First-principles data

## zinc-blende ZnS (F-43m)
Boltzmann equation in r²SCAN+rVV10 results
fractional contribution of intermode tunnelling to κ$_{ph}$ at T = 300 K from the phonon Boltzmann equation in r2SCAN: 1.00 %
lattice thermal conductivity anisotropy ratio κ$_{max}$/κ$_{min}$ at 300 K (BTE, r2SCAN): 1.00
smallest eigenvalue of the κ$_L$ tensor at 300 K (r2SCAN-BTE): 38.64 W m-1 K-1
average relative linewidth ⟨Γ/ω⟩ at 300 K from the r2SCAN phonon Boltzmann equation: 1.50 %
average lattice thermal conductivity at 300 K (r2SCAN+rVV10): 38.6 W m-1 K-1
experiment: thermal conductivity = 26.6 W/(m K) (sphalerite, single crystal, 273 K)

## MgHgS2 (P-4m2)
Boltzmann equation in r²SCAN results
fractional contribution of intermode tunnelling to κ$_{ph}$ at T = 300 K from the phonon Boltzmann equation in r2SCAN: 4.06 %
r2SCAN anisotropy ratio (max/min) of the lattice thermal conductivity κ$_L$ at 300 K: 2.21
smallest principal value of the lattice thermal conductivity tensor at 300 K calculated with the r²SCAN functional: 1.39 W m-1 K-1
mean relative phonon linewidth at 300 K (r2SCAN): 4.1 %
orientation-averaged phonon thermal conductivity at 300 K from r²SCAN Boltzmann transport calculations: 2.51 W m-1 K-1

## InSr$_3$P$_3$ (Pnma)
HSE06 results
calculated smallest direct gap: 1.48 eV
calculated SOC-corrected band gap: 1.47 eV
D$_{calc}$: 4.03 g/cc
decomposition energy (negative if stable): -30 meV/atom
experiment: density = 4.06 g/cm³ (orthorhombic, X-ray density)

## Ca$_3$BO$_3$P (P6$_3$/mmc)
strained cells' levels (r²SCAN, without spin-orbit coupling) results
hole deformation potential Ξ$_h$: 3.0 eV

## Hg$_3$AgY$_4$ (I4/mmm)
PBEsol results
D$_{calc}$: 9.13 g/cc
decomposition energy (negative if stable): 0 meV/atom
total DOS at the Fermi energy: 0.87 per eV per atom

## Nd2IrAg (P21/m)
r2SCAN results
cell volume per atom: 24.8 Å^3/atom

## PdNi$_4$Hf (F-43m)
r2SCAN results
D$_{calc}$: 11.43 g/cc
decomposition energy (negative if stable): -14 meV/atom
E$_{coh}$: 5.28 eV per atom
total DOS at the Fermi energy: 0.79 per eV per atom

## pyrite-type ZnSe2 (Pa-3)
DD-r²SCANH with spin-orbit coupling results
calculated energy band gap: 1.68 eV

## ZnBaCl$_4$ (Pnna)
a calculation of effective masses (r²SCAN on HSE06's structure, without spin-orbit coupling) results
energy separation between the highest and second-highest valence bands at the VBM k-point: 0.04 eV

## Mg2ZnTe3 (Cmc21), temperature: 300
r2SCAN results
maximum directional lattice thermal conductivity at 300 K from the Boltzmann transport equation with r2SCAN: 10.61 W m-1 K-1
isotope-pure κ$_{ph}$ at T = 300 K, averaged over directions (BTE, r2SCAN): 10.01 W m-1 K-1
r2SCAN BTE 4ph share of heat-carrying phonon scattering at T = 300 K: 18.0 %
Λ$_{50}$ at 300 K (phonon BTE, r2SCAN): 200.3 nm
phononic thermal conductivity κ$_{ph}$ parallel to the crystallographic a axis at 300 K from the BTE at the r2SCAN level: 8.80 W m-1 K-1
BTE-calculated b-direction phonon thermal conductivity κ$_{ph}$ at 300 K in r2SCAN: 9.68 W m-1 K-1

## Cd$_2$HgTe$_3$ (Cc)
r²SCAN's bands fitted to HSE06's (with spin-orbit coupling) results
HSE06+SOC band gap of the bands used: 0.72 eV

## Bi$_3$SmS$_6$ (P2$_1$/m), (100) surface plane
r²SCAN+rVV10 results
surface energy per unit area: 0.44 J/m^2

## YNi2B2C (I4/mmm), (112) surface, no spin
r2SCAN results
WF: 3.99 eV

## PtHo$_4$Si$_3$ (Pmm2)
phonons alone in r²SCAN, at 300 K results
electron MFP at 300 K from r²SCAN: 5.1 nm

## Al$_4$CON$_2$ (I-42m)
r2SCAN results
net magnetic moment μ: 0.00 μB per atom

## TaAl5 (P4/nmm)
vdW-DF-cx results
cell volume per atom: 16.0 Å^3/atom

## Bi$_2$Si$_3$O$_9$ (P6$_3$/m)
HSE06 results
calculated smallest direct gap: 5.03 eV

## ScCuBaTe$_3$ (Cmcm)
r²SCAN with the gap of HSE06, with independent particles results
largest principal refractive index at 1310 nm: 3.15

## AlMg$_2$CuTe$_4$ (I-42m)
r²SCAN+rVV10 results
incompressibility: 47 GPa

## CuGe$_{12}$Si$_{16}$P$_3$ (P1)
r2SCAN results
remark: without LO-TO splitting
highest-frequency Γ mode without LO–TO splitting: 500 1/cm

## Zn$_2$TeS (I-42d)
r²SCAN+rVV10 results
incompressibility: 65 GPa

## In$_3$Ag$_3$Mg (R-3), (11-20) surface plane
r2SCAN results
WF: 4.19 eV

## CrLi$_2$F$_6$ (P4$_2$/mnm)
r²SCAN+U results
remark: the magnetic order is undecided
net magnetic moment μ: 0.22 μB per atom

## Zr$_3$Y$_4$O$_{12}$ (P-1)
HSE06 results
calculated smallest direct gap: 5.89 eV